DFT results

* Cu8Si (space group I4/mmm): r²SCAN average DOS within approximately ±0.2 eV of the Fermi level 0.274 states/eV per atom
* FInO3Se(001) slab (space group P-1), film thickness 13.0 Å: HSE06 calculated minimum direct band gap 5.193 eV
* BaSr3Sb2O (space group I4mm), N substituting for O, 1 in 5: PBEsol substitution energy 4.74 eV
* CaF6InV (space group P312), neutral interstitial oxygen, 27 atoms per supercell, pure elements as reference: HSE06 (remark: doubtful: it includes the strain energy of another functional's geometry) formation energy E_f -0.29 eV
* GaAl3N3Sb (space group P3m1): r2SCAN+rVV10 average DOS within approximately ±0.2 eV of the Fermi level 0.130 states/eV per atom
* HfP3Y2 (space group I4/mmm): SevenNet-l3i5 (machine-learned potential) average volume per atom 21.1 Å^3/atom
* TiV2, film, in (10-10) orientation,, thickness ~13 Å, Zn replacing the outermost V atoms: HSEsol calculated electronic band gap 0.00 eV
* IrIn2BiO8 (space group Cmmm): r2SCAN+D3(BJ) (remark: not the ground state) largest atomic spin magnetic moment 0.944 μB
* Co4Hf5Pd(110) slab (space group P4/mmm), film thickness 8.8 Å: vdW-DF2 calculated electronic band gap 0.00 eV
* Al3Fe2Pt(110) slab (space group P4/mmm), film thickness 8.2 Å: r²SCAN net magnetization 0.64 μB per atom
* FeMg2O6Ta (space group R3), iron-site manganese, 1 of 4 replaced: DD-r2SCANH (remark: not the ground state; doubtful) calculated max. energy gap near E_F 2.752 eV
* CuTa2O6 (space group Immm), W substituting for Ta, 1 in 8: HSE06 calculated max. energy gap near E_F 2.213 eV, calculated highest occupied to lowest unoccupied eigenvalue gap 0.000 eV, total magnetic moment per cell 3 μB, largest atomic spin magnetic moment 0.658 μB [observed: undoped CuTa2O6 (phase not stated): band gap = 2.4 eV]
* Ca2AsH (space group Cmcm), Bi substituting for Ca (12-fold site), 1 in 16: r2SCAN+rVV10+SOC (remark: doubtful: it includes the strain energy of another functional's geometry) substitution energy 3.25 eV
* AlCu2Ti (space group P4mm), neutral copper vacancy (next to 1 Al, 4 Cu and 4 Ti), 48 atoms per supercell, pure elements as reference: SevenNet-l3i5 (machine-learned potential) formation energy E_f 1.12 eV
* LaYNi4Sn2 (space group P-6m2), (11-20) surface, 4.3 Å film: vdW-DF electron work function 2.84 eV
* Hf5Ru4Zn(101) slab (space group P4/mmm), film thickness 12.6 Å: HSE06 (remark: doubtful: it includes the strain energy of another functional's geometry) surface energy 2.80 J m-2
* A15 AuTa3, gold-site chromium, 1 of 8 replaced: rev-vdW-DF2 average DOS within approximately ±0.4 eV of the Fermi level 1.015 states/eV per atom
* AgMgSr2 (space group Fm-3m), strontium-site lanthanum, 1 of 16 replaced: PBEsol average DOS within approximately ±0.4 eV of the Fermi level 0.798 states/eV per atom
* Co2ZrGe2 (space group I4/mmm), (100) surface, 3.8 Å film: r²SCAN average DOS within approximately ±0.2 eV of the Fermi level 0.743 states/eV per atom
* Tl2Te3 (space group C2/m), Sb substituting for Te (4-fold site), 1 in 18: HSE06 (remark: doubtful: it includes the strain energy of another functional's geometry) substitution energy 0.06 eV
* CGe4Si11 (space group Cm), neutral interstitial hydrogen, 32 atoms per supercell, pure elements as reference: r²SCAN formation energy E_f -0.36 eV
* quadruple perovskite BiMn7O12 (space group Cm), neutral manganese vacancy (site 3 of 5), 40-atom host supercell: r²SCAN average DOS within approximately ±0.4 eV of the Fermi level 0.174 states/eV per atom, DOS spin polarization near E_F 100 %, total magnetic moment per cell 49 μB, largest atomic spin magnetic moment 3.619 μB
* CdZn3S2Te2 (space group P3m1), (11-20) surface, 4.1 Å film: r²SCAN ionization potential (IP) 5.98 eV
* CsHO7S2 (space group P-1), oxygen-site nitrogen (site 7 of 7), 1 of 28 replaced: HSE06 substitution energy 4.06 eV
* Al3Ta4 (space group P6/mmm), neutral interstitial nitrogen, 28-atom supercell, Al-rich conditions: HSE06 (remark: doubtful: it includes the strain energy of another functional's geometry) formation energy E_f -0.73 eV
* AlCu2InO4 (space group C2/m), neutral aluminum vacancy, 32 atoms per supercell, pure elements as reference: r²SCAN (remark: doubtful) formation energy E_f 9.03 eV
* C3HfNbW(11-20) slab (space group P3m1), film thickness 4.7 Å: PBEsol surface energy 3.40 J m-2
* MgScAu2Si2 (space group Amm2), Ge substituting for Si, 1 in 8: mBEEF average DOS within approximately ±0.4 eV of the Fermi level 0.305 states/eV per atom
* Sc3RhGaAl2Sn2 (space group Amm2): r²SCAN average DOS within approximately ±0.4 eV of the Fermi level 0.354 states/eV per atom, G_H 58.98 GPa, Hill Young's modulus E_H 145.8 GPa, Poisson's ratio ν_H in the Hill approximation 0.236, isotropic aggregate V_P 5.475 km/s, isotropic aggregate V_S 3.219 km/s
* Pd2AgSb (space group Fm-3m), (110) surface, 11.4 Å film: LDA calculated electronic band gap 0.00 eV
* AlCu4Ti3 (space group Pmm2), copper-site nickel (site 3 of 3), 1 of 16 replaced: r²SCAN unit-cell parameter a 3.027 angstrom, unit-cell edge length b 6.186 angstrom, c-axis lattice parameter 5.887 angstrom, ⟨d_NN⟩ (dopant site, 14-fold coordination) 2.760 angstrom, per-atom volume change ΔV/V_0 -0.283 %
* La2NiS (space group Cmcm), (001) surface, 4.1 Å film: PBEsol (remark: doubtful) average DOS within approximately ±0.2 eV of the Fermi level 0.899 states/eV per atom